TASK run on beta-tungsten trioxide [Pbcn], +3.6% strain applied along the [001] axis (remark: doubtful) finished: average electron effective mass = 0.43 m_0; vs experiment: unstrained WO3 (P21/c): electron mass = 0.9 m_e (298 K, approximate value)
DFT (PBEsol) run on orthorhombic ordered Cd0.75Hg0.25S [Amm2], (010) biaxial strain, ε = +0.75% finished: average electron effective mass = 0.09 m_0
r2SCAN meta-GGA run on tetragonal SnPb2SiP4 [I-4] (remark: doubtful: the gap is so narrow that the bands may be inverted) finished: average electron effective mass = 0.34 m_0
DFT (PBEsol) run on orthorhombic MgF2 (magnesium fluoride) [Cmce] finished: average electron effective mass = 0.56 m_0
HSE06 hybrid DFT run on ilmenite cadmium metastannate, +1.2% strain applied along the [1-100] axis finished: average electron effective mass = 0.22 m_0
r2SCAN meta-GGA run on monoclinic MnZrO4 [P21/c] (remark: doubtful) finished: average electron effective mass = 0.66 m_0
DFT-LDA run on tetragonal CO2 (carbon dioxide) [P42/mnm], at a pressure of 2 GPa finished: average electron effective mass = 0.80 m_0
r²SCAN+rVV10 run on orthorhombic ScHSSe [Cmc21] finished: average electron effective mass = 1.15 m_0
r2SCAN meta-GGA run on Li10Zn4O9 [P42/nmc], +1% biaxial strain in the (001) plane finished: average electron effective mass = 0.52 m_0
DFT (PBEsol) run on tetragonal Ti2SrPbO6 [P4/mmm], at a pressure of 2 GPa (remark: doubtful) finished: average electron effective mass = 0.60 m_0
DFT (PBEsol) run on corundum-type Ta2Mg4O9, +1.5% biaxial (0001) strain at constant perpendicular cell length finished: average electron effective mass = 0.98 m_0
SG4 run on thiourea (CH4N2S) [Pnma], at 2 GPa finished: average electron effective mass = 1.36 m_0